With DFT-LDA, we obtain for CdMnCl4 in P2/m, monoclinic a net spin moment of 0.83 μ_B/atom.
With GGA-PBEsol, we obtain for a two-dimensional (2D) nanosheet of Sn4S4TeSe3 (remark: doubtful) a VBM depth below vacuum of 5.93 eV.
With DFT-LDA, we obtain for SrCu2O3 in Cmmm, orthorhombic an average DOS within approximately ±0.4 eV of the Fermi level of 0.298 states/eV per atom.
With r2SCAN meta-GGA, we obtain for the (001) surface of W4Mo3 in I4/mmm (11.0 Å film) a computed bandgap of 0.00 eV.